compound; symmetry; case; functional; remark; result
amorphous In-Ga-Zn-O (In:Ga:Zn = 1:3:2); -; "Ga atom (bonded to 5 O; 3.53 Å from the defect) at an O vacancy holding two H (charge +2; as one H on metal and a hydroxyl; the missing O was bonded to 1 Ga and 3 Zn; nearest metals Zn at 1.8 Å, Zn at 1.9 Å, Ga at 2.2 Å, Zn at 2.9 Å and Ga at 3.3 Å)"; DFT (r2SCAN); "such values missed their lab check; a learned potential made the glass"; "C_Q(⁷¹Ga) 15.8 MHz; asymmetry parameter η of the electric field gradient tensor 0.21"
dried amorphous SiO2, with strained, exposed Si and 1.4 free OH per nm²; -; "C atom (bonded to 3 H and N; one of 10 alike) of intact adsorbed Ta(NMe2)5, coverage 0.69 per nm²"; HSE06 ΔSCF on r²SCAN+rVV10 geometries; "not checked against measurements; one small patch, and a learned potential made the glass; the surface is metastable, as it has a lower form; at best metastable, as a reacted form is lower"; shift of the C 1s binding energy relative to C bonded to 3 H and N in gaseous Ta(NMe2)5 1.07 eV
cubic Ta; Im-3m, no. 229; interstitial He, most stable site, He next to 4 Ta, He taken from He gas; r²SCAN+rVV10 on rescaled r²SCAN geometries; not checked against measurements; "dissolution energy neglecting zero-point vibrations 3.36 eV; solution energy including r2SCAN zero-point energy 3.46 eV"
the gas-phase insertion RuOF4 + SiCl2 → RuO(SiCl2F)F3; -; -; ωB97M-V on a saddle from the learned potential OrbMol-v2; "not checked against measurements; DFT didn't confirm this saddle"; electronic energy of the singlet transition state relative to the separated reactants -2.7 kJ mol⁻¹
H2PO4⁻-induced splitting of the Si–N bond of the water-solvated silicon nitride cluster Si(NHSiH3)2(NH2)-NH2; -; 3 further explicit waters, etchant at 1 mol/L, associative path; ωB97M-V/SMD//B3LYP-D4; this method missed its lab check; "reactant-complex free energy at 25 °C, referenced to the free reactants 22.6 kJ mol⁻¹; activation free energy from the separated reactants to the first transition state (Si–O bond formation) at 25 °C 33.3 kJ mol⁻¹; Gibbs free energy of the first intermediate (adduct) relative to the separated reactants at 25 °C -27.0 kJ mol⁻¹; second-intermediate free energy referenced to the free reactants (adduct, 25 °C) -23.0 kJ mol⁻¹; relative Gibbs energy of TS2 (hydrogen transfer, 25 °C, separated reactants as zero) -14.7 kJ mol⁻¹; ΔG(INT3, adduct) vs. separated reactants at 25 °C -24.7 kJ mol⁻¹"
the gas-phase dissociative ionization e⁻ + Nb(iPr)F4 → NbF4 + iPr⁺ + 2 e⁻; -; -; ωB97M-V//ωB97X-D3(BJ); not checked against measurements; thermochemical reaction threshold ΔE(0 K) 9.30 eV
gaseous Ga(OAc)3; -; name: tris(acetato)gallium; G0W0@ωB97X-D3(BJ)//ωB97X-D3(BJ); not checked against measurements; "E_B of occupied level 14 (numbered from the HOMO, degenerate levels grouped) 16.7 eV; E_B of occupied level 15 (numbered from the HOMO, degenerate levels grouped) 17.1 eV; E_B of occupied level 16 (numbered from the HOMO, degenerate levels grouped) 18.6 eV; E_B of occupied level 17 (numbered from the HOMO, degenerate levels grouped) 19.2 eV; E_B of occupied level 18 (numbered from the HOMO, degenerate levels grouped) 24.5 eV; E_B of occupied level 19 (numbered from the HOMO, degenerate levels grouped) 24.6 eV"
Si(111) with an on-top H monolayer (one per top Si) plus an additional 5.2 HF per nm²; -; recoil ejection of F from the surface, kick along the outward normal to the F atom, which has 1 F-Si bond to the surface and is outermost, 1.15 nm² cell at 0 K; HSE06 on r²SCAN geometries; the same calculation in r2SCAN missed its lab check on differences between elements' cohesive energies; energy cost of removing a neutral fluorine atom with all atomic positions fixed 6.63 eV
one adsorbed Zr atom on an Mo(100) substrate; -; -; transition-state theory on PBEsol; the same calculation in r2SCAN+rVV10 missed its lab check on barriers; "rate constant k_hop(25 °C) per path, easiest direction 0.064 s⁻¹; rate constant k_hop(100 °C) per path, easiest direction 36 s⁻¹; rate constant k_hop(250 °C) per path, easiest direction 48000 s⁻¹; rate constant k_hop(400 °C) per path, easiest direction 2.6e+06 s⁻¹"
monoclinic ZrO2; P21/c; Mg on Zr's site, net spin 0 μB at charge 0 and 1 μB at charge -1; DFT (r2SCAN); "one charge is never the lowest (negative U); one vibration describes it poorly; the host also self-traps holes; from an extrapolated curve; such barriers missed their lab check, and real ones can be far lower"; non-radiative hole-capture barrier by Marcus theory, starting from charge state -1 0.38 eV
AlN(10-10) with NH2 and H coadsorbed one per site on all first-layer Al and N atoms respectively; -; band of the antisymmetric N-H stretch of NH2 bonded to Al and Hf (one mode per cell) at the reacting site before the step N-H* + N-Hf(NH2)3* → (N)2Hf(NH2)2* + NH3 (earlier: HfCl4 binds at N-H and loses Cl as HCl, then NH3 replaces the grafted group's Cl with NH2, releasing HCl (three times)), 0.9 nm² cell; DFT (PBEsol); another conformer than in r2SCAN+rVV10; average length of the stretching bonds 1.029 Å
near-interface Ge dangling-bond defect backed by one Ge and two Si at SiO2 on relaxed Si0.25Ge0.75(001); -; 0.9 Å into the Si0.25Ge0.75 from interface 1, total charge 0, reaction: Ge-H + H2O → Ge-OH + H2; RPBE; "one path at one site in one model; an end point may not be fully relaxed; the reactants have a lower arrangement; not checked against measurements"; ΔE‡ (forward) 1.58 eV
amorphous In-Ga-Zn-O (In:Ga:Zn = 2:1:2); -; "O atom (bonded to 2 In and 1 Ga; 3.66 Å from the defect) at an O vacancy holding two H (charge +2; as one H on metal and a hydroxyl; the missing O was bonded to 3 In and 1 Zn; nearest metals Zn at 1.9 Å, In at 2.1 Å, In at 2.2 Å, Ga at 3.7 Å and In at 3.8 Å)"; HSE06 on r²SCAN geometries; "such values missed their lab check; a learned potential made the glass"; C_Q(¹⁷O) 5.29 MHz
hexagonal TaN; P-6m2, no. 187; diffusion of interstitial S, at rest S takes a site of N and pushes that atom out; RPBE on rescaled r²SCAN geometries; "not checked against measurements; the small cell strains the interstitial, raising its energy; the small cell strains the saddle, raising its energy; a lower path may have been missed"; "migration barrier for 3D diffusion without ZPE correction 5.69 eV; migration energy E_m for three-dimensional diffusion including r2SCAN ZPE 5.69 eV"
reaction Ir(CH2CHCHCH2)(Cp)* → Ir(Cp)* + CH2CHCHCH2* on Ir(111) precovered with 5.6 NH per nm²; -; 1.61 nm² cell; RPBE//rev-vdW-DF2; "the layer rearranges into a lower form than its reference; the layer has a lower arrangement that the search missed; counts from the reactant's rearranged layer; the top may be too high, as its layer is in a higher form than the reactant's; the search may have missed a lower arrangement of the layer; DFT didn't follow the whole path; the reactant is unbound in this method, so this means little"; activation energy from the adsorbed reactant 2.90 eV
amorphous Ga-Zn oxide (Ga:Zn = 1:5); -; O atom (bonded to 4 Zn at 1.90 to 1.97 Å), defect-free, quenched sample 5; LAK on r²SCAN geometries; "such values missed their lab check; a learned potential made the glass"; C_Q(¹⁷O) -1.54 MHz
InSb:B (F-43m, N_B = 4.5×10²⁰ cm⁻³, 3.12% of In sites); -; periodic array of neutral dopants, at the undoped r2SCAN+rVV10 lattice, no spin-orbit coupling; DFT (r2SCAN); not checked against measurements; calculated E_C − E_V of the undoped host 0.106 eV
O vacancy near the o-HfO2(100)/a-Al2O3 interface; -; 3.9 Å into the amorphous Al2O3 from interface 2, at a site bonded to 3 Al; hybrid DFT (HSE06); "one site in one model; this method missed its lab check"; isotropic part of the 27Al hyperfine tensor at the atom with the largest spin, charge state +1 114.3 MHz
the reaction SiH4* → SiH3* + H* on Si-terminated Mo3Si(110) precovered with 6.7 I per nm²; -; 1.35 nm² cell; optB88-vdW//rev-vdW-DF2; "the same calculation in rev-vdW-DF2 missed its lab check on clean surfaces' barriers; the layer rearranges into a higher form than its reference, and a lower one may exist"; "reverse barrier referenced to the products adsorbed separately 0.57 eV; transition-state energy referenced to the vapour-phase reactant 0.81 eV"
[VCl5(H2O)]⁻(aq); -; octahedral, doublet; B3LYP-D4/C-PCM with 12 explicit outer waters; -; "mean length of the V–Cl bonds 2.317 Å; average V–O_w bond distance 2.065 Å; number of solute–H···OH₂ hydrogen bonds to the outer waters 2; hydrogen-bond number N_HB (donor: outer waters, acceptor: solute) 4"
second intermediate in Si–Ge bond cleavage of Si(OH)2F-GeH3 (SiGe cluster model) by HF in water; -; "3 further explicit waters, etchant at 1 mol/L, associative path; at this point: with the bond broken and a new group on the center"; ωB97M-V/SMD//B3LYP-D4; -; "intrinsic atomic orbital (IAO) charge on the Si center 2.06 e; intrinsic atomic orbital (IAO) charge of the departing germanium -0.31 e"
amorphous Ta2O5 surface with an OH density of 4.7 nm⁻²; -; "reaction O-Zr(NEtMe)3* + H2O → O-Zr(NEtMe)2(OH)* + HNEtMe (co-reactant's ligand exchange; following O-H* + Zr(NEtMe)4 → O-Zr(NEtMe)3* + HNEtMe; the grafted Zr is bonded to one O and one OH of the surface), 1.27 nm² cell"; r²SCAN+rVV10; "one patch of a glass that a learned potential made; other bonds change too"; zero-point vibrational energy (ZPVE) correction to the reaction energy between separated reactants and separated products 0.12 eV
layered hexagonal phase of Al0.67Sc0.33N containing zinc at 2.08% and titanium at 2.08% of the cation sites, constrained to stay flat; -; stress-free, one quasi-random Al30Sc16TiZnN48 cell; DFT (LDA); not checked against measurements; relative energy (wurtzite phase = 0) 20.9 meV per formula unit
β-Si3N4(0001) surface with 6.0 NH2 groups and 6.0 NH groups per nm²; -; "etch step (*N)2(*NH)Ti(NH2) + HF(g) + H2O(g) → (*N)2(*NH)TiF + H2O(g) + NH3(g) (HF replacing NH2, with H2O as the proton's relay; Ti in place of the reacting Si atom), 1.50 nm² cell"; RPBE//r²SCAN+rVV10; "r2SCAN+rVV10 missed its lab check on barriers; a higher saddle may lie on the way; a proton is already shared or passed in the adsorbed state"; activation energy from the adsorbed state 0.27 eV